Task: estimate the PBE0-D3(BJ)//ωB97X-D3(BJ) result for the gas-phase ion-pair formation e⁻ + SeMeBr → SeBr⁻ + CH3⁺ + e⁻ (remark: not checked against measurements).
Answer: thermochemical threshold Eth(0 K) 10.16 eV

Task: estimate the r2SCAN-D4//ωB97X-D3(BJ) result for the gas-phase dissociative electron attachment e⁻ + GeCl2(NMe3) → GeCl2⁻ + NMe3 (remark: not checked against measurements).
Answer: thermochemical threshold Eth(0 K) -0.35 eV

Task: estimate the r2SCAN-D4//ωB97X-D3(BJ) result for the electron-induced heterolytic dissociation Ru(CO)3(OH2) → Ru(CO)3⁻ + H2O⁺ in the gas phase (remark: not checked against measurements).
Answer: thermochemical threshold Eth(0 K) 11.38 eV

Q: What does CCSD(T)//ωB97X-D3(BJ) give for the gas-phase electron-impact dissociative ionization e + NClBr2 → NClBr⁺ + Br + 2e (remark: not checked against measurements)?
A: The thermochemical threshold Eth(0 K) is 10.86 eV.

Q: What does ωB97M-V//ωB97X-D3(BJ) give for the gas-phase dissociative electron attachment e⁻ + AlMe2(iBu) → AlMe2⁻ + iBu (remark: not checked against measurements)?
A: The thermochemical threshold Eth(0 K) is 2.54 eV.

Q: What does r2SCAN-D4//ωB97X-D3(BJ) give for the electron-impact fragmentation of ClNO2 gas into the cation NO2⁺ and the atomic anion Cl⁻ (remark: not checked against measurements)?
A: The thermochemical threshold Eth(0 K) is 7.66 eV.

Q: What does r2SCAN-D4//ωB97X-D3(BJ) give for the gas-phase ion-pair formation e⁻ + GaMe2(NMe3) → GaMe(NMe3)⁺ + CH3⁻ + e⁻ (remark: not checked against measurements)?
A: The thermochemical threshold Eth(0 K) is 8.04 eV.

Task: estimate the ωB97M-V//ωB97X-D3(BJ) result for the gas-phase ion-pair dissociation e⁻ + RuH3 → RuH2⁺ (rearranged) + H⁻ + e⁻ (remark: not checked against measurements).
Answer: thermochemical threshold Eth(0 K) 9.06 eV

Task: estimate the r2SCAN-D4//ωB97X-D3(BJ) result for the gas-phase dissociative ionization e⁻ + WF5(NH2) → WF4(NH2) + F⁺ + 2 e⁻ (remark: not checked against measurements).
Answer: thermochemical threshold Eth(0 K) 22.26 eV

Q: What does B2GP-PLYP-D3(BJ)//ωB97X-D3(BJ) give for the gas-phase dissociative ionization e⁻ + SiMe2(NEt2) → SiMe(NEt2) + CH3⁺ + 2 e⁻ (remark: not checked against measurements)?
A: The thermochemical threshold Eth(0 K) is 11.79 eV.

Q: What does PBE0-D3(BJ)//ωB97X-D3(BJ) give for the gas-phase dissociative ionization e⁻ + Hf(NMe2)3(OH) → Hf(NMe2)2(OH) + NMe2⁺ + 2 e⁻ (remark: not checked against measurements; a ground state's spin is unsure; the ion is taken intact, though it has a lower isomer)?
A: The thermochemical threshold Eth(0 K) is 12.60 eV.

Q: What does PBE0-D3(BJ)//ωB97X-D3(BJ) give for the gas-phase dissociative ionization e⁻ + RhMeCl → RhMe⁺ + Cl + 2 e⁻ (remark: not checked against measurements)?
A: The thermochemical threshold Eth(0 K) is 11.21 eV.